(1 1 0)-oriented CuMgNiY surface [F-43m], slab thickness = 4.6 Å / PBEsol / surface energy γ 1.08 J m⁻²